Calculated properties

Within transition-state theory on rev-vdW-DF2//r²SCAN+rVV10, the reaction LaCp3 → La(C5H5)2* + C5H5* (LaCp3 = tris(cyclopentadienyl)lanthanum) on pristine (100) surface of TiN (in-plane cell area 1.16 nm², pressure of the gas 10 Pa) (remark: this method missed its lab check on sticking probabilities; crowded by its periodic images; the path was followed in a higher electronic state; with estimated vibrations) is found to have a common logarithm of the forward reaction rate coefficient (per second, from the adsorbed state) at 250 °C of 10.2.